We ran HSE06+D3(BJ) on VS3 (P-1) (+4.5% shear strain between [100] and [010]) (remark: doubtful) and found that its theoretical bandgap is 1.33 eV.
When Pt2ZnSi (P21/m) is calculated with r²SCAN, the theoretical bandgap is 0.00 eV.